Task: estimate the r²SCAN result for GaS2Sc6Te3 in #12.
Answer: interband ε_2 at 3 eV 7.5 and interband ε_2 at 5 eV 7.2

Q: What does r²SCAN give for Ir3La2MgSn4 in #115?
A: The interband ε_2 at 3 eV is 10 and the interband ε_2 at 5 eV is 9.5.

Task: estimate the r²SCAN result for HfRhCuZn in I-4m2.
Answer: interband ε_2 at 0.5 eV 64, interband ε_2 at 0.75 eV 46, interband ε_2 at 1 eV 37, interband ε_2 at 1.25 eV 25, interband ε_2 at 1.5 eV 25 and interband ε_2 at 2 eV 24

Task: estimate the r²SCAN result for HfIr2LaZr in #119.
Answer: interband ε_2 at 0.5 eV 50, interband ε_2 at 0.75 eV 27, interband ε_2 at 1 eV 22, interband ε_2 at 1.25 eV 23, interband ε_2 at 1.5 eV 23 and interband ε_2 at 2 eV 21

Task: estimate the r²SCAN result for TaFeRhZn in F-43m.
Answer: interband ε_2 at 0.5 eV 65, interband ε_2 at 0.75 eV 41, interband ε_2 at 1 eV 32, interband ε_2 at 1.25 eV 27, interband ε_2 at 1.5 eV 24 and interband ε_2 at 2 eV 22

Task: estimate the r²SCAN result for B8Sc3Zr in #191.
Answer: interband ε_2 at 0.5 eV 29, interband ε_2 at 0.75 eV 34, interband ε_2 at 1 eV 14, interband ε_2 at 1.25 eV 6.7, interband ε_2 at 1.5 eV 3.4 and interband ε_2 at 2 eV 8.2

Q: What does r²SCAN give for Hf2ZrIr3 in Cmmm?
A: The interband ε_2 at 0.5 eV is 59, the interband ε_2 at 0.75 eV is 46, the interband ε_2 at 1 eV is 34, the interband ε_2 at 1.25 eV is 23, the interband ε_2 at 1.5 eV is 20 and the interband ε_2 at 2 eV is 15.

Q: What does r²SCAN give for Ga4Mg2Y in #15?
A: The interband ε_2 at 0.5 eV is 62, the interband ε_2 at 0.75 eV is 50, the interband ε_2 at 1 eV is 38, the interband ε_2 at 1.25 eV is 25, the interband ε_2 at 1.5 eV is 23 and the interband ε_2 at 2 eV is 24.

Task: estimate the r²SCAN result for Cu2Ni2P4Sr3 in #164.
Answer: interband ε_2 at 3 eV 6.9 and interband ε_2 at 5 eV 6.7

Q: What does r²SCAN give for AgNiTe in P4/nmm?
A: The interband ε_2 at 0.5 eV is 37, the interband ε_2 at 0.75 eV is 21, the interband ε_2 at 1 eV is 8.5, the interband ε_2 at 1.25 eV is 4.3, the interband ε_2 at 1.5 eV is 5.1 and the interband ε_2 at 2 eV is 7.3.

Task: estimate the r²SCAN result for GaHfIrNi in #216.
Answer: interband ε_2 at 0.5 eV 75, interband ε_2 at 0.75 eV 92, interband ε_2 at 1 eV 55, interband ε_2 at 1.25 eV 13, interband ε_2 at 1.5 eV 12 and interband ε_2 at 2 eV 15

Q: What does r²SCAN give for AlCa2Ga4Pd3 in #115?
A: The interband ε_2 at 3 eV is 5.1 and the interband ε_2 at 5 eV is 6.3.